DFT results

Q: What does LDA on r²SCAN+rVV10 geometries give for the short-circuited TiN(111)/Pca2_1-Hf0.5Zr0.5O2(001)/TiN(111) heterostructure with each electrode terminated by its Ti plane (t = 8 cation planes, cation-ordered alloy, rock-salt TiN strained to lattice-match the film, sharp single-domain model, P measured from the cubic fluorite phase, W substituted for the electrode metal in its first plane at the top interface, P directed away from the top interface) (remark: not checked against measurements; the film became distorted at an interface; the reference film became distorted at an interface)?
A: The shift of the top interface's electron barrier from the unmodified interface's is 0.30 eV.

Q: What does TASK on r²SCAN+rVV10 geometries give for a short-circuited metal-insulator-metal stack (metal: Pt(111), insulator: wurtzite Al0.67Sc0.33N(0001)) (8 cation planes, ordered alloy with zigzag minority-cation chains, fcc Pt in-plane strained to the film, abrupt interfaces and one domain, metal atoms of the top electrode's first plane replaced by Ta, polarization pointing out of the film at the top interface) (remark: not checked against measurements; an electrode reconstructed)?
A: The shift of the top interface's electron barrier from the unmodified interface's is -0.53 eV.

Task: estimate the TASK on r²SCAN+rVV10 geometries result for an MFM capacitor at V = 0 (film: Pca21 Hf0.5Zr0.5O2 (001), both electrodes: W (110)) (thickness 8 cation planes, ordered alloy, bcc W electrodes strained onto the film, abrupt single-domain, P with respect to cubic fluorite, top interface with its first electrode layer replaced by Nb, P directed toward the top) (remark: not checked against measurements).
Answer: shift of the top interface's electron barrier from the unmodified interface's -0.95 eV